Simulation summary

Within PBE0-D3(BJ)//ωB97X-D3(BJ), the gas-phase ion-pair formation e⁻ + OsCp → Os⁺ + Cp⁻ + e⁻ (remark: not checked against measurements; a structure keeps a stray imaginary mode) is found to have a thermochemical reaction threshold ΔE(0 K) of 9.93 eV.

Within HISS, Cl interstitial in low-density amorphous InGaZnO4 (4.75 g/cm³) (relative to ½Cl2 with EF at the conduction band minimum, for a site whose q = -1 configuration is chloride, Cl bridging two Zn atoms at 2.36 and 2.37 Å) (remark: a learned potential made the glass; not checked against measurements; one site in one model) is found to have a formation energy of the defect in the -1 charge state of -1.92 eV.

Within PBE0-D3(BJ)//ωB97X-D3(BJ), gaseous Ru(OMe)3 (name: trimethoxoruthenium) (remark: not checked against measurements; a ground state's spin is unsure) is found to have an adiabatic electron affinity of 1.18 eV and an anion vertical detachment energy of 1.67 eV.

Within HSE06, sodium hopping between interstitial positions in sinoite (Si2N2O) (path: the lowest for long-range travel along one line, charge +1) (remark: not checked against measurements) is found to have a lowest principal value of the elastic dipole difference, saddle point minus orientation-averaged ground state (positive = expansive) of 0.2 eV, a second-largest eigenvalue of the migration dipole tensor P_sad − ⟨Pgs⟩, ground state averaged over its orientations, positive sign for dilation of 0.4 eV and a largest principal value of the saddle-point elastic dipole tensor relative to the orientationally averaged ground-state dipole tensor (positive for lattice expansion) of 7.9 eV.

initially pristine α-Al2O3(0001) after substitution of 2 F for each of 7.3 O atoms per nm² (surface unit cell of 1.37 nm²) was studied in r²SCAN+rVV10 (remark: a rebuilt layer, which a real surface needn't reach), where its mean net atomic charge (Bader) before modification, surface Al that gains 1 added F neighbours equals 2.60 e, its mean net atomic charge (Bader) after modification, surface Al with 1 added F neighbours equals 2.60 e, its dbb(Al–O), mean over intact back bonds, before modification, surface Al bonded to 1 added F equals 1.902 angstrom and its mean interatomic distance along intact Al–O back bonds in the modified surface, for surface Al binding 1 added F equals 1.896 angstrom.

Within r²SCAN+rVV10, a bilayer of α-In2Se3-type In2S3 (fourfold side down) on α-In2Se3-type In2S3 (fourfold side up) sliding from AcBbA BcCaB to AcBbA CaAbC stacking (sites labeled bottom to top, uppercase for anions and lowercase for cations) (remark: not checked against measurements; a layer's own planes slip at some shifts, so it may keep its form only by symmetry) is found to have a shear-type domain boundary energy (Frenkel-Kontorova) of 0.736 eV/nm, a tensile domain wall energy (Frenkel-Kontorova model) of 1.317 eV/nm and a domain wall width w_tensile (FK model) of 6.59 nm.

atomic C adsorbed on Ru(10-15) was studied in rev-vdW-DF2, where its shortest adsorbate-to-substrate C–Ru bond distance equals 1.99 angstrom.

A surface Si atom (bonded to 2 Si, and to N and F of the adsorbate; 2.9 Å below the adsorbate-free surface's top heavy atom) beside reacted NF3 (split into N (on Si) and 3 × F (on Si)) on OH/H-terminated Si(100)-(2×1) (one of each per dimer, all OH on the same side of the dimer row) (0.85 nm⁻² coverage) was studied in r²SCAN ΔSCF on r²SCAN+rVV10 geometries (remark: other products may be lower), where its Si 2p3/2 core ionization energy (relative to the vacuum level of the surface with no adsorbate, calibrated using one experimental peak) equals 105.79 eV, its Si 2p3/2 relative binding energy (substrate line set to zero) equals 2.22 eV, its Si 2p3/2 initial-state shift vs. the substrate line equals 1.76 eV and its final-state contribution to the Si 2p3/2 core-level shift relative to the substrate peak equals 0.46 eV.

The reaction Zr(CO)* + 4 F* → Zr vacancy + ZrF4(CO)(g) at a top Zr atom (originally bonded to already come out onto the surface, 6.4 Å from its site, and has 6 F) on fluorine-terminated m-ZrO2(-111) with a F surface density of 18.0 nm⁻² (rebuilt surface structure, A_cell = 1.33 nm²) was studied in r²SCAN+rVV10 (remark: not checked against measurements; a state may be metastable; the surface has many rebuilt forms, and lower ones may exist; the surface is metastable, as it has a lower form), where its energy change on desorption of the etch product equals 2.77 eV.

A Ga atom (neighbours O at 1.86, 1.87, 1.88 and 1.94 Å; nearest metal Ga at 2.81 Å; 1.96 Å from the defect) at an O vacancy (charge +1; the missing O was bonded to 1 In and 2 Ga; nearest metals Ga at 1.9 Å, Ga at 2.0 Å, In at 2.5 Å, In at 2.9 Å and Ga at 3.2 Å) in amorphous In-Ga-O with In:Ga = 1:1 was studied in r2SCAN (remark: a learned potential made the glass; it may ionize in a larger cell; this form is never the stable one in HSE06), where its s-orbital spin population in the atom's PAW sphere equals 0.013 electrons, its p-projected spin density integrated over the atomic PAW sphere equals 0.026 electrons and its d-projected spin population within the atomic PAW sphere equals 0.013 electrons.

Within r²SCAN+rVV10, the reaction N-H* + Ru(EtCp)2 → N-Ru(EtCp)* + EtCpH (Ru(EtCp)2 = bis(ethylcyclopentadienyl)ruthenium) at a full inhibitor layer of butanal (bound by butanal → C4H8O*; 0.9 per nm²) on a-Si3N4 slab terminated by NH2 (4.3 nm⁻²) and NH (4.3 nm⁻²) (1.16 nm² surface unit cell) (remark: not checked against measurements; its edge-sharing tetrahedra may be unusually reactive; one patch of a glass that a learned potential made; the slab has a lower form) is found to have an apparent activation energy relative to the separated reactants of 1.52 eV, a surface reaction barrier starting from the adsorbed state of 2.59 eV, a ΔE‡ shift of the TS level by the inhibitor (inhibited − uninhibited, best site on each) of -0.10 eV, a reaction energy from the separated reactants to the adsorbed products of 0.70 eV and a ΔEr for non-interacting reactants going to non-interacting products of 1.80 eV.

wurtzite GaN containing 45.8 at.% scandium relative to total cations (stress-free, Ga26Sc22N48 SQS supercell, one configuration) was studied in HSE06, where its cell parameter a equals 3.354 angstrom and its unit-cell parameter c equals 5.186 angstrom.

The point defect W_C in 4H-SiC (4H, 1×10²⁰ cm⁻³ of neutral W_C(h), relaxed off-center, W_i–V_C-like) was studied in r²SCAN + T-matrix and Boltzmann transport (remark: this method missed its lab check), where its lattice thermal conductivity perpendicular to the c axis at 300 K equals 103 W/(m K) and its lattice thermal conductivity along the c axis at 300 K equals 95.9 W/(m K).

the calcium–yttrium neutral-atom pair in isolation (lowest-energy state found, separate α and β spatial orbitals) was studied in scalar-relativistic LDA (remark: unlike r2SCAN's), where its number of excess majority-spin electrons at a distance of 0.7 Å equals 1, its number of excess majority-spin electrons at a distance of 0.8 Å equals 1, its number of excess majority-spin electrons at a distance of 2 Å equals 1, its number of excess majority-spin electrons at a distance of 2.6 Å equals 3 and its number of excess majority-spin electrons at a distance of 2.8 Å equals 3.

perovskite CaTiO3:Sn (1 Sn_Ti per 8 f.u.) (SG P1, stress = 0) was studied in r²SCAN+rVV10 (remark: not checked against measurements), where its CN_eff(Ti) equals 5.9, its maximum Ti displacement from the ideal position equals 0.07 angstrom, its average length of the bonds to tin equals 2.034 angstrom, its shortest bond distance involving tin equals 2.030 angstrom, its CN_eff(Sn) equals 6 and its maximum Sn displacement from the ideal position equals 0.00 angstrom.

The reaction RuCp2 → C10H9Ru* + H* (by C-H scission, on the surface's metal atoms; RuCp2 = bis(cyclopentadienyl)ruthenium) on bare TiN(100) (1.16 nm² cell) was studied in r²SCAN+rVV10, where its atoms-in-molecules (AIM) charge of the reacting C atom at the transition state equals -0.27 e and its atoms-in-molecules (AIM) charge of the reacting H atom at the transition state equals -0.09 e.

The reaction [C4H7O2]* + HfCl4 → Cl* + [C4H7O2]HfCl3 at a full inhibitor layer of butanoic acid (bound by nPrCOOH + OH* → C4H7O2* + H2O; 3.4 per nm²) on amorphous SiO2 with 4.1 OH per nm² (1.45 nm² cell) was studied in rev-vdW-DF2//r²SCAN+rVV10 (remark: not checked against measurements; one patch of a glass that a learned potential made; the separated products may be too high; the slab has a lower form), where its ΔEr for non-interacting reactants going to non-interacting products equals 0.41 eV.

Within rev-vdW-DF2//r²SCAN+rVV10, the reaction H* → H(g) (desorption of a radical) at a surface Al atom on H-terminated AlN(0001) (θ_H = 0.75 ML, cell area 1.00 nm²) (remark: not checked against measurements) is found to have a desorption energy of 3.78 eV.

the gas-phase DEA reaction TaCl5(OH2) + e⁻ → TaCl4(OH2)⁻ + Cl was studied in r²SCAN-D4//ωB97X-D3(BJ) (remark: not checked against measurements), where its thermochemical reaction threshold ΔE(0 K) equals 2.28 eV.

Within PBEsol ΔSCF on r²SCAN+rVV10 geometries, a surface Mo atom (bonded to H and 10 Mo, and to Si of the adsorbate; level with the adsorbate-free surface's top heavy atom) beside the adsorbed product of the step SiH2Cl* → SiH2* + Cl* (earlier: SiH2Cl2 dissociates at its bond to Cl) on clean (110) surface of molybdenum (0.89 nm⁻² coverage) (remark: its lab check passed, but had no case like this; the product may have lower forms) is found to have a Mo 3d5/2 core-level binding energy (CLBE, Fermi-level reference, aligned to one measured peak) of 227.61 eV and a Mo 3d5/2 relative binding energy (substrate line set to zero) of -0.28 eV.

Within PBEsol (partly with r²SCAN force constants) + T-matrix and Boltzmann transport, Mn on Ga's site in wurtzite GaN (P63mc) (charge -1, 5 unpaired electrons, no free-carrier scattering, averaged over directions) (remark: the same calculation in r2SCAN missed its lab check on dopants that give free carriers; the defect's scattering is probably a little low; leaves out scattering by the defect's spin or reorientation) is found to have a κL at 300 K with 1 × 10¹⁷ defects/cm³ of 224 W/(m K), a lattice thermal conductivity at 300 K for a defect concentration of 1 × 10¹⁸ cm⁻³ of 223 W/(m K), a κL at 300 K with 1 × 10¹⁹ defects/cm³ of 213 W/(m K), a phononic thermal conductivity at 300 K with 1 × 10²⁰ defects per cubic centimeter of 157 W/(m K) and a lattice thermal conductivity (LTC) with 1 × 10^21 defects/cm^3 at T = 300 K of 70.0 W/(m K).

An In atom (bonded to 6 O; 3.72 Å from the defect) at an O vacancy holding one H (charge -1; as H on metal; the missing O was bonded to 2 In and 1 Ga; nearest metals Ga at 1.5 Å, In at 1.7 Å, In at 2.3 Å, Ga at 3.8 Å and In at 3.9 Å) in amorphous In-Ga-Zn oxide (In:Ga:Zn = 2:1:1) was studied in r2SCAN (remark: not checked against measurements; a learned potential made the glass; metals trap two of the electrons, and in HSE06 such forms are almost never as stable as charge +1; without the cell's charged background, about 0.2 eV higher per unit of positive charge; with the core hole its sign may differ), where its initial-state In 1s core-level binding energy shift relative to the In average in the defect-free film equals 0.06 eV and its initial-state ΔBE(In 1s) vs. the same atom without the defect equals -0.06 eV.

Within rev-vdW-DF2 on r²SCAN+rVV10 geometries, Zr adatom on porous free-standing graphene lacking one six-atom ring, the 6 dangling-bond edge atoms each capped by one F (remark: the same calculation in r2SCAN+rVV10 missed its lab check; a lower state that displaces an atom of the sheet isn't counted) is found to have a binding energy at the most stable site, relative to the free atom (positive = bound) of 2.52 eV and an energy at the most stable site relative to an adatom on the pristine sheet of -0.37 eV.

the gas-phase dissociation Re(O)Me → ReMe + O was studied in PBE0-D3(BJ)//ωB97X-D3(BJ) (remark: not checked against measurements; includes a large, rough spin-orbit shift), where its bond dissociation energy at 0 K equals 6.42 eV.